Compound	Symmetry	Case	Functional	Remark	Result
zincblende zinc selenide	F$\bar{4}$3m, no. 216	Al interstitial defect, under the most favourable growth conditions for the dopant, Δμ_Al = -0.07 eV relative to the elemental phase	r2SCAN with HSE06 band edges	a lower state may be missing; the guest may have taken a host atom's site; not checked against measurements	ΔE$_{f}$(q = +1) with the Fermi energy at the VBM 1.18 eV
ZnTe	F-43m	Cu on Zn's site, in the growth that favours it most, with chemical potentials relative to the elements of -0.14 eV for Cu and -1.07 eV for Zn	r2SCAN+rVV10 with HSE06 band edges	not checked against measurements	ΔE$_{f}$(q = 0) with the Fermi energy at the VBM 0.72 eV; ΔE$_{f}$(q = -1) with the Fermi energy at the VBM 0.96 eV; defect formation energy with E$_{F}$ halfway between the VBM and CBM -0.20 eV
c-boron phosphide	-	Ru replacing B, best-case growth conditions for incorporation, μ_Ru = -0.66 eV and μ_B = -0.26 eV with the elemental standard states as zero	r2SCAN with HSE06 band edges	not checked against measurements	ΔE$_{f}$(q = +1) with the Fermi energy at the VBM 2.23 eV; ΔE$_{f}$(q = 0) with the Fermi energy at the VBM 3.50 eV; ΔE$_{f}$(q = -1) with the Fermi energy at the VBM 5.27 eV; ΔE$_{f}$(q = -2) with the Fermi energy at the VBM 8.07 eV; defect formation energy with E$_{F}$ halfway between the VBM and CBM 3.21 eV
2H-tungsten disulfide	P6$_{3}$/mmc, no. 194	Be replacing W, best-case growth conditions for incorporation, μ_Be = -2.47 eV and μ_W = -2.74 eV with the elemental standard states as zero	r2SCAN+rVV10 with HSE06 band edges	an unsure finite-size correction; not checked against measurements	ΔE$_{f}$(q = -3) with the Fermi energy at the VBM 7.38 eV
B$_{4}$C (boron carbide)	Cm, no. 8	N replacing C, substitutional 2a site bonded to 4 B, mean bond length at the site 1.56 Å, chemical-potential limit that minimises the formation energy, μ_N − μ_N(elemental) = -2.73 eV, μ_C − μ_C(elemental) = -0.55 eV	r2SCAN with HSE06 band edges	not checked against measurements	ΔE$_{f}$(q = +1) with the Fermi energy at the VBM -0.12 eV; ΔE$_{f}$(q = 0) with the Fermi energy at the VBM 2.84 eV; ΔE$_{f}$(q = -1) with the Fermi energy at the VBM 5.29 eV; defect formation energy with E$_{F}$ halfway between the VBM and CBM 1.78 eV
rutile tin dioxide	-	F interstitial defect, using elemental reference phases for the atomic chemical potentials	DFT-HSE06	a lower state may be missing; not checked against measurements	ΔE$_{f}$(q = -1) with the Fermi energy at the VBM 3.38 eV
hexagonal La2O3	P-3m1	Ru on La's site, with the pure elements as reservoirs	DFT-HSE06	a hybrid suits this metal reservoir poorly; not checked against measurements	ΔE$_{f}$(q = -2) with the Fermi energy at the VBM 14.32 eV; ΔE$_{f}$(q = -3) with the Fermi energy at the VBM 18.56 eV
ordered Hf$_{0.5}$Zr$_{0.5}$O$_{2}$	Cmmm, no. 65	Ti interstitial defect, under the most favourable growth conditions for the dopant, Δμ_Ti = -0.28 eV relative to the elemental phase	r2SCAN with HSE06 band edges	a lower state may be missing; the host itself is unstable; the chemical potentials are unsure; an unsure finite-size correction; not checked against measurements	ΔE$_{f}$(q = +4) with the Fermi energy at the VBM -12.83 eV; defect formation energy with E$_{F}$ halfway between the VBM and CBM -2.23 eV
wurtzite aluminum nitride	-	Er replacing Al, μ_Er − μ_Er(elemental) = 0 eV, μ_Al − μ_Al(elemental) = 0 eV	r2SCAN with HSE06 band edges + a polaron self-interaction correction	not converged with the cell's size; the guest's 4f shell is frozen; not checked against measurements	ΔE$_{f}$(q = +1) with the Fermi energy at the VBM 0.86 eV
monoclinic gallium oxide	-	Pt replacing Ga, 4i lattice site bonded to 6 O, mean bond length 2.00 Å, best-case growth environment, elemental-referenced chemical potentials of 0 eV (Pt) and -3.57 eV (Ga)	r2SCAN with HSE06 band edges	not checked against measurements	ΔE$_{f}$(q = +2) with the Fermi energy at the VBM -2.53 eV; ΔE$_{f}$(q = +1) with the Fermi energy at the VBM -1.98 eV; ΔE$_{f}$(q = -1) with the Fermi energy at the VBM 5.72 eV; defect formation energy with E$_{F}$ halfway between the VBM and CBM 0.12 eV
wurtzite zinc oxide	P6$_{3}$mc, no. 186	La replacing Zn, best-case growth conditions for incorporation, μ_La = -4.26 eV and μ_Zn = 0 eV with the elemental standard states as zero	r2SCAN with HSE06 band edges + a hydrogenic model with r2SCAN's band mass	not converged with the cell's size; not checked against measurements	ΔE$_{f}$(q = 0) with the Fermi energy at the VBM 1.20 eV
CdI2-type hafnium disulfide	-	Ta interstitial defect, using elemental reference phases for the atomic chemical potentials	DFT-HSE06	a lower state may be missing; not converged with the cell's size; a hybrid suits this metal reservoir poorly; not checked against measurements	ΔE$_{f}$(q = +4) with the Fermi energy at the VBM -3.95 eV